Simulation summary

Crystal & Space group & System & Functional & Remark & Highest optical phonon frequency at Γ [cm^-1] \\
\hline
Ag$_{3}$TlTiS$_{4}$ & P-43m & - & PET-OMAD-S (machine-learned potential) & without LO-TO splitting & 391 \\
TiW$_{4}$ & I4/m & - & PET-MAD-S 1.6 (machine-learned potential) & without LO-TO splitting & 268 \\
C$_{18}$H$_{10}$Br$_{2}$N$_{2}$O$_{4}$ & P2$_{1}$/c & pressurized to 1 GPa & rVV10 & doubtful: the cell's symmetry or starting geometry may have kept it from a lower structure; without LO-TO splitting & 3160 \\
Cs$_{2}$Rb$_{2}$KCuAs$_{2}$ & R-3m & - & MACE-MPA-0 (machine-learned potential) & without LO-TO splitting & 243 \\
In2Ge & Fm-3m & - & PBEsol & without LO-TO splitting & 122 \\
Ni$_{3}$In$_{2}$Sn$_{3}$ & R-3m & - & MACE-MPA-0 (machine-learned potential) & without LO-TO splitting & 237 \\
VNi2Al & P4/mmm & +2% biaxial strain in the (001) plane & HSE06 & without LO-TO splitting & 331 \\
InAg2SnBi & C2/m & - & PBEsol & without LO-TO splitting & 161 \\
RuCoO3 & R-3 & - & SevenNet-0 (machine-learned potential) & without LO-TO splitting & 549 \\
Pt2NiCu3 & C2/m & - & EAM (force field) & without LO-TO splitting & 275 \\
ordered HgTe$_{0.5}$S$_{0.5}$ & P4/mmm & - & r2SCAN & without LO-TO splitting & 170 \\
ordered AlP$_{0.5}$As$_{0.5}$ & R-3m & - & PET-OMat-S+D3(BJ) (machine-learned potential) & without LO-TO splitting & 419 \\
SrCu$_{4}$Sn & F-43m & - & PBEsol & without LO-TO splitting & 224 \\
Au$_{2}$HgSiSe$_{4}$ & I-42m & - & MACE-MPA-0 (machine-learned potential) & without LO-TO splitting & 335 \\
TiFe$_{3}$Ga$_{2}$ & P4/mmm & - & PET-OMat-S (machine-learned potential) & without LO-TO splitting & 296 \\
V2NbCu3 & P4/mmm & - & PBEsol & without LO-TO splitting & 274 \\